Calculations on orthorhombic Li2MnBr2Cl2 (space group Pmm2) with r2SCANh yield a maximum spin magnetic moment on a single atom of 4.561 μ_B.
With AM05, we obtain for neutral Cd(Ba) in rhombohedral Ba2CdTeO6 (space group R-3) (30-atom host supercell, chemical potentials taken from the elemental phases) (remark: doubtful: it includes the strain energy of another functional's geometry) an E_f of 4.92 eV.
With TM, we obtain for tetragonal Ca4Al2N (space group I41/amd) a density of electronic states g(E) within roughly 0.4 eV on either side of the Fermi level of 0.368 states/eV per atom.
With r2SCAN+rVV10, we obtain for a (100)-oriented monoclinic VPd2NiGe2 surface (space group P21/m) (t_film = 6.2 Å) (remark: doubtful: it includes the strain energy of another functional's geometry) a specific surface energy of 1.27 J/m².
Calculations on Cs(Rb) in tetragonal RbAgC2 (space group P4/mmm) (1-in-8 replacement) with hybrid DFT (HSE06) yield a calculated largest Eg near the Fermi energy of 3.600 eV and a calculated energy gap between occupied and unoccupied states of 3.600 eV.
Calculations on Cu(Mg) in tetragonal MgCdZn2Se4 (space group I-42m) (1-in-5 replacement) with DD-r2SCANH yield a calculated largest Eg near the Fermi energy of 1.645 eV, a calculated energy gap between occupied and unoccupied states of 0.788 eV, a total spin moment per cell of 1 μ_B and a maximum spin magnetic moment on a single atom of 0.425 μ_B.
With SOGGA, we obtain for orthorhombic LaZn4 (space group Cmcm) a density of electronic states g(E) within roughly 0.4 eV on either side of the Fermi level of 0.590 states/eV per atom.
Calculations on SnTiS2Se2 (space group P-1) with HSE06+D3(BJ) yield a calculated electronic band gap of 0.00 eV.